| compound | case | theory | remark | initial-state contribution to the O 1s binding energy shift from the average over O atoms in the defect-free film [eV] | defect-induced initial-state shift in the O 1s binding energy of the same atom [eV] |
|---|---|---|---|---|---|
| amorphous In-Ga-Zn oxide (In:Ga:Zn = 2:1:3) | O atom (bonded to 1 Ga and 3 Zn; 3.45 Å from the defect) at interstitial H (charge -1; as a hydroxyl; nearest metals Zn at 2.5 Å, Ga at 2.7 Å, Zn at 2.7 Å, In at 2.9 Å and In at 2.9 Å) | r²SCAN | not checked against measurements; a learned potential made the glass; it may ionize in a larger cell; metals trap two of the electrons, and in HSE06 such forms are almost never as stable as charge +1; includes a lasting rearrangement of the glass; without the cell's charged background, about 0.2 eV higher per unit of positive charge; with the core hole its sign may differ | 0.50 | -0.01 |
| amorphous ternary oxide containing gallium and zinc in a mole ratio of 5 to 1 | O atom (neighbours Ga at 1.83 Å (which has 4 O), Zn at 1.91 Å (3 O), Ga at 1.99 Å (5 O); 2.87 Å from the defect) at an O vacancy holding one H (charge +1; as H on metal; the missing O was bonded to 2 Ga and 1 Zn; nearest metals Ga at 2.0 Å, Ga at 2.0 Å, Zn at 2.6 Å, Ga at 3.1 Å and Ga at 3.3 Å) | r²SCAN | not checked against measurements; a learned potential made the glass; without the cell's charged background, about 0.2 eV higher per unit of positive charge; with the core hole its sign may differ | 0.31 | 0.45 |
| a-InGaZnO (In:Ga:Zn = 1:3:6) | O atom (bonded to 2 Ga and 1 Zn; to 2 Ga and 2 Zn without the defect; 3.24 Å from the defect) at an O vacancy (charge 0; the missing O was bonded to 1 Ga and 3 Zn; nearest metals Zn at 1.7 Å, Zn at 1.7 Å, Zn at 1.9 Å, Ga at 2.1 Å and Ga at 3.3 Å) | r²SCAN | not checked against measurements; a learned potential made the glass; with the core hole its sign may differ | -0.02 | -0.06 |
| InGaZnO4 quenched into the amorphous state at 3 K ps⁻¹ | O atom (bonded to 2 In, 1 Ga and 1 Zn; 3.08 Å from the defect) at an O vacancy with one H 2.3 Å away (charge -1; as H on metal; the missing O was bonded to 2 In and 1 Ga; the metals nearest to the vacant site are Ga at 1.4 Å, In at 1.8 Å, In at 2.2 Å, Ga at 3.3 Å and Zn at 3.5 Å) | r²SCAN | not checked against measurements; a learned potential made the glass; metals trap two of the electrons, and in HSE06 such forms are almost never as stable as charge +1; without the cell's charged background, about 0.2 eV higher per unit of positive charge; with the core hole its sign may differ | 0.10 | -0.26 |
| a-InGaZnO (In:Ga:Zn = 4:1:1) | O atom (bonded to 1 In, 1 Ga and 1 Zn; 3.87 Å from the defect) at interstitial H (charge -1; as a hydroxyl; nearest metals Zn at 2.4 Å, In at 2.7 Å, In at 3.1 Å, Ga at 3.1 Å and Ga at 3.2 Å) | r²SCAN | not checked against measurements; a learned potential made the glass; it may ionize in a larger cell; metals trap two of the electrons, and in HSE06 such forms are almost never as stable as charge +1; includes a lasting rearrangement of the glass; without the cell's charged background, about 0.2 eV higher per unit of positive charge; with the core hole its sign may differ | 0.23 | 0.12 |
| amorphous ternary oxide containing indium and zinc in a mole ratio of 2 to 1 | O atom (neighbours In at 2.04 Å (which has 6 O), In at 2.08 Å (5 O), In at 2.23 Å (3 O); 2.43 Å from the defect) at an O vacancy with one H 2.8 Å away (charge -1; as H on metal; the missing O was bonded to 3 In; the metals nearest to the vacant site are In at 1.4 Å, Zn at 2.0 Å, Zn at 2.4 Å, In at 2.5 Å and Zn at 3.2 Å) | r²SCAN | not checked against measurements; a learned potential made the glass; the structure isn't a minimum in HSE06; it may ionize in a larger cell; metals trap two of the electrons, and in HSE06 such forms are almost never as stable as charge +1; without the cell's charged background, about 0.2 eV higher per unit of positive charge; with the core hole its sign may differ | -0.08 | -0.50 |
| a-InGaZnO (In:Ga:Zn = 1:2:1) | O atom (bonded to 1 In, 2 Ga and 1 Zn; 3.57 Å from the defect) at interstitial H (charge -1; as H on metal; nearest metals Ga at 1.6 Å, Ga at 2.7 Å, Ga at 2.9 Å, Zn at 3.2 Å and Zn at 3.4 Å) | r²SCAN | not checked against measurements; a learned potential made the glass; usually not the lowest form at this charge; without the cell's charged background, about 0.2 eV higher per unit of positive charge; with the core hole its sign may differ | 0.08 | -0.50 |
| amorphous ternary oxide containing indium and gallium in a mole ratio of 1 to 2 | O atom (bonded to 2 In and 2 Ga; 3.74 Å from the defect) at an O vacancy (charge +2; the missing O was bonded to 3 In and 1 Ga; nearest metals In at 2.3 Å, In at 2.3 Å, Ga at 2.5 Å, In at 2.9 Å and Ga at 3.6 Å) | r²SCAN | not checked against measurements; a learned potential made the glass; includes a lasting rearrangement of the glass; without the cell's charged background, about 0.2 eV higher per unit of positive charge; with the core hole its sign may differ | 0.61 | 0.23 |
| amorphous In-Ga oxide (In:Ga = 2:1) | O atom (bonded to 3 In and 1 Ga; to 3 In without the defect; 3.74 Å from the defect) at an O vacancy holding one H (charge +1; as H on metal; the missing O was bonded to 2 In and 2 Ga; nearest metals In at 1.9 Å, Ga at 2.0 Å, In at 2.1 Å, Ga at 2.9 Å and Ga at 3.6 Å) | r²SCAN | not checked against measurements; a learned potential made the glass; includes a lasting rearrangement of the glass; without the cell's charged background, about 0.2 eV higher per unit of positive charge; with the core hole its sign may differ | -0.57 | -0.34 |
| a-InGaZnO (In:Ga:Zn = 5:1:3) | O atom (bonded to 2 In and 1 Ga; 2.03 Å from the defect) at interstitial H (charge +1; as a hydroxyl; nearest metals Zn at 2.6 Å, In at 2.6 Å, In at 2.7 Å, In at 2.7 Å and In at 2.8 Å) | r²SCAN | not checked against measurements; a learned potential made the glass; without the cell's charged background, about 0.2 eV higher per unit of positive charge; with the core hole its sign may differ | 0.32 | 0.29 |
| a-InGaZnO (In:Ga:Zn = 5:1:6) | O atom (bonded to 2 In and 2 Zn; 3.74 Å from the defect) at an O vacancy with one H 3.3 Å away (charge -1; as H on metal; the missing O was bonded to 2 In and 2 Zn; the metals nearest to the vacant site are In at 1.6 Å, Zn at 1.8 Å, Zn at 2.0 Å, Zn at 2.3 Å and Zn at 3.6 Å) | r²SCAN | not checked against measurements; a learned potential made the glass; it may ionize in a larger cell; metals trap two of the electrons, and in HSE06 such forms are almost never as stable as charge +1; without the cell's charged background, about 0.2 eV higher per unit of positive charge; with the core hole its sign may differ | -0.27 | 0.01 |
| a-InGaZnO (In:Ga:Zn = 1:1:2) | O atom (bonded to 1 In, 1 Ga and 2 Zn; 2.84 Å from the defect) at an O vacancy with one H 2.1 Å away (charge -1; as H on metal; the missing O was bonded to 2 Ga and 1 Zn; the metals nearest to the vacant site are Ga at 1.4 Å, Ga at 1.4 Å, Zn at 2.1 Å, In at 3.1 Å and Zn at 3.1 Å) | r²SCAN | not checked against measurements; a learned potential made the glass; metals trap two of the electrons, and in HSE06 such forms are almost never as stable as charge +1; without the cell's charged background, about 0.2 eV higher per unit of positive charge; with the core hole its sign may differ | 0.37 | -0.24 |
| amorphous ternary oxide containing gallium and zinc in a mole ratio of 2 to 1 | O atom (bonded to 2 Ga and 1 Zn; 2.85 Å from the defect) at interstitial H (charge -1; as H on metal; nearest metals Zn at 1.7 Å, Zn at 1.7 Å, Ga at 2.5 Å, Ga at 3.1 Å and Ga at 3.3 Å) | r²SCAN | not checked against measurements; a learned potential made the glass; usually not the lowest form at this charge; includes a lasting rearrangement of the glass; without the cell's charged background, about 0.2 eV higher per unit of positive charge; with the core hole its sign may differ | 0.09 | -0.32 |
| amorphous ternary oxide containing gallium and zinc in a mole ratio of 1 to 2 | O atom (bonded to 3 Ga; 2.96 Å from the defect) at an O vacancy with one H 3.8 Å away (charge -1; as H on metal; the missing O was bonded to 2 Ga and 1 Zn; the metals nearest to the vacant site are Zn at 1.7 Å, Ga at 1.8 Å, Zn at 2.1 Å, Zn at 2.4 Å and Zn at 2.8 Å) | r²SCAN | not checked against measurements; a learned potential made the glass; metals trap two of the electrons, and in HSE06 such forms are almost never as stable as charge +1; without the cell's charged background, about 0.2 eV higher per unit of positive charge; with the core hole its sign may differ | 0.17 | 0.20 |
| a-InGaZnO (In:Ga:Zn = 2:3:1) | O atom (bonded to 2 In, 1 Ga and 1 Zn; 3.79 Å from the defect) at interstitial H (charge -1; as H on metal; nearest metals Ga at 1.9 Å, In at 1.9 Å, Ga at 3.0 Å, Ga at 3.2 Å and Ga at 3.3 Å) | r²SCAN | not checked against measurements; a learned potential made the glass; usually not the lowest form at this charge; without the cell's charged background, about 0.2 eV higher per unit of positive charge; with the core hole its sign may differ | -0.02 | -0.43 |
| a-InGaZnO (In:Ga:Zn = 1:4:1) | O atom (bonded to 1 In and 2 Ga; to 2 In and 2 Ga without the defect; 2.57 Å from the defect) at an O vacancy with one H 2.5 Å away (charge +1; as H on metal; the missing O was bonded to 3 Ga; the metals nearest to the vacant site are Ga at 1.8 Å, Ga at 2.2 Å, Ga at 2.3 Å, Zn at 2.8 Å and Ga at 3.1 Å) | r²SCAN | not checked against measurements; a learned potential made the glass; without the cell's charged background, about 0.2 eV higher per unit of positive charge; with the core hole its sign may differ | 0.57 | 0.11 |